Q: What does ωB97M-V//ωB97X-D3(BJ) give for gaseous PHCl⁺ (cation of: chlorohydridophosphorus)?
A: The ground-state spin multiplicity is 1.

Q: What does ωB97M-V//ωB97X-D3(BJ) give for gaseous IrH2Cl (name: chlorodihydridoiridium)?
A: The ground-state spin multiplicity is 1.